First-principles data

r2SCAN+rVV10 gives the reaction O-MoCl3(OH)* + H2O → O-MoCl2(OH)2* + HCl (co-reactant's ligand exchange; following O-H* + MoCl5 → O-MoCl4* + HCl and then O-MoCl4* + H2O → O-MoCl3(OH)* + HCl; the grafted Mo is bonded to one O of the surface) on hydroxylated (101) surface of α-cristobalite SiO2, 4.9 OH nm⁻², all single silanols (in-plane supercell area 1.63 nm²) a net charge of the reacting Mo atom from Bader analysis of the transition state of 2.44 e and a net charge of the reacting Cl atom from Bader analysis of the transition state of -0.53 e.

RPBE ΔSCF on r2SCAN+rVV10 geometries predicts that a surface Al atom (bonded to 6 Ru and 3 Al, and to S of the adsorbate; level with the adsorbate-free surface's top heavy atom) beside intact adsorbed COS on pristine RuAl (110) facet (surface coverage 1.00 nm⁻²) (remark: its lab check passed, but had no case like this; at best metastable, as a reacted form is lower) has a ΔEB(Al 2p3/2) relative to the substrate line of 0.50 eV.

HSE06 ΔSCF on r2SCAN+rVV10 geometries predicts that a Si atom (in Cl3Si; bonded to 3 Cl, and to O of the surface) of reacted SiCl4 (split into Cl3Si (on O) and Cl (on Zn)) on (0001) face of wurtzite-structure ZnO after hydroxylation, carrying 5.6 OH bridges per nm² (surface coverage 0.92 nm⁻²) (remark: not checked against measurements; the slab has an unscreened polarization field; other products may be lower) has a Si 2p3/2 chemical shift referenced to the silicon atom bonded to 4 Cl in the free SiCl4 molecule of -3.72 eV.

r2SCAN on r2SCAN+rVV10 geometries gives a surface Ru atom (bonded to 9 Ru, and to C of the adsorbate; 1.1 Å below the adsorbate-free surface's top heavy atom) beside reacted CF (split into CO (with O from the slab, on Ru) and F (on Ru)) on (2×2)-O/Ru(0001) (0.25 ML, hcp hollow) (surface coverage 0.99 nm⁻²) (remark: other products may be lower) a ground-state QTAIM charge of Ru of 0.09 e and a Bader charge of Ru with the core hole (hole charge included) of -0.22 e.

rev-vdW-DF2 predicts that the reaction SiCl* → Cl* + Si* on Mo(111) (remark: not checked against measurements) has a reaction energy at infinite separation of the adsorbed species of -1.30 eV.

DFT-r2SCAN gives H at an interstitial site complexed with H at an interstitial site (H_i–H_i) in zinc-blende GaAs (space group F-43m) (charge 0, Cs but nearly D2d symmetry, local vibrational mode: the 2nd highest of 4, mainly a rattling of the whole H2 molecule) a deuterium isotope shift of the vibrational frequency in the harmonic approximation (both defect H atoms replaced by D) of -205.9 cm⁻¹ and a harmonic H/D frequency ratio with both H atoms of the defect replaced by D of 1.407.

r2SCAN with semicore states gives a Ga atom (bonded to 4 O at 1.83 to 1.89 Å) (the 3rd highest in coupling of 3 such) in In-Ga-Zn oxide (amorphous, 2:1:1 metal atomic ratio) (defect-free, melt-quenched sample 6) (remark: such values missed their lab check; a learned potential made the glass) a quadrupole interaction constant C_Q of the ⁷¹Ga nucleus of 10.5 MHz.

r2SCAN+rVV10 predicts that (cyclopentadienyl)tris(dimethylamido)hafnium adsorbed on a full inhibitor layer of isopropanol (bound by iPrOH → C3H7O* + ½ H2; 4.0 per nm²) on bare W(110) (1.48 nm² cell) has a shortest N–H distance between the molecule and an inhibitor (N in the molecule, H in the inhibitor) of 2.55 Å, a height of the precursor Hf atom above the topmost heavy atom of the undisturbed layer of 3.9 Å and a net Bader charge on the adsorbed molecule of 0.01 e.